HgAlInSe₄ [I-4, tetragonal] | GGA-PBEsol | calculated band gap 0.89 eV